Simulation summary

When ordered Cd0.75Hg0.25S (space group Pmm2) is calculated with SCAN, the calculated E_gap is 0.91 eV.

When TiRuNiSi3 (titanium ruthenium nickel silicide) (space group R3m) (at the lattice parameters of WRuNiSi3) is calculated with DFT (r2SCAN), the average distance from each atom to its closest neighbor is 2.378 Å and the mean Ti-site bond distance (CN = 10) is 2.642 Å.

When the In-Sc-Bi compound InScBi (space group P4/nmm) is calculated with DFT (r2SCAN), the calculated E_gap is 0.00 eV.

We ran r²SCAN+D3(BJ) on C10H4F2O2S (space group Pnma) (at 6 gigapascals) and found that its hole eff. mass (directional harmonic avg.) is 2.476 m0.

When CaRhCl6 (space group R-3) (+3.38% shear strain between [0001] and [11-20]) is calculated with DFT-PBEsol, the calculated E_gap is 0.00 eV.

We ran rSCAN on Ti3InN (space group Pm-3m) (remark: doubtful: it includes the strain energy of another functional's geometry) and found that its formation energy per atom is -0.98 eV/atom.

We ran DFT (r2SCAN) on C5Si4Ti (space group R3m) (+1% uniaxial strain parallel to [1-100]) and found that its volume is 10.9 A^3/atom.

We ran DFT (r2SCAN) on the Fe-Co-Pd compound Fe2Co9Pd (space group P3m1) and found that its average DOS within approximately ±0.4 eV of the Fermi level is 0.788 states/eV per atom, its spin polarization near the Fermi level is -66.79 % and its largest local spin magnetic moment μ_spin is 2.852 μ_B.

When CsN2Sb (space group Fd-3m) is calculated with LC-ωPBE, the calculated E_gap is 7.09 eV.

We ran DFT-PBEsol on CaWS4 (space group P2/c) and found that its volume is 21.2 A^3/atom.

We ran AM05 on the Au-Ga-Pb compound Au4Ga3Pb3 (space group P3m1) and found that its formation energy per atom is -0.05 eV/atom.

When RuCoSi4 (ruthenium cobalt silicide) (space group R-3m) (at 10 gigapascals) is calculated with DFT-PBEsol, the average DOS within approximately ±0.4 eV of the Fermi level is 0.373 states/eV per atom.

We ran optB88-vdW on CsGaTe2 (cesium gallium telluride) (space group Ama2) and found that its electron effective mass is 0.73 m0.

We ran DFT (r2SCAN) on TaNb5P6 (tantalum niobium phosphide) (space group Amm2) (-3% biaxial strain parallel to (100)) and found that its largest Nb–ligand distance in the first coordination shell is 2.524 Å and its strain perpendicular to the (100) plane is 2.182 %.

We ran DFT (LDA) on Kr (space group Fm-3m) and found that its volume is 37.8 A^3/atom.

We ran DFT (r2SCAN) on the Hf-Ti-Ir-Zn compound HfTiIr4Zn2 (space group I4mm) and found that its formation energy per atom is -0.76 eV/atom.